Formula & Symmetry & System & Functional & Remark & Result \\
\hline
Zn5CdO6 & Pmm2 & +0.8% (001) biaxial strain & DFT-PBE & - & hole effective mass (harmonic mean over directions) 0.237 m_e; strain-induced change in total energy 0.444 meV per atom; average in-plane stress (σxx + σyy)/2 (tensile > 0) 0.711 GPa \\
LiBiHf2O6 & C2/m & +1.6% biaxial strain in the (001) plane & DFT-PBE & doubtful & hole effective mass (harmonic mean over directions) 2.165 m_e \\
K3Cl2I & P-6m2 & pressurized to 8 GPa & DFT-PBE & - & hole effective mass (harmonic mean over directions) 0.709 m_e \\
I-AuBr & I41/amd & - & optB88-vdW & - & hole effective mass (harmonic mean over directions) 0.496 m_e \\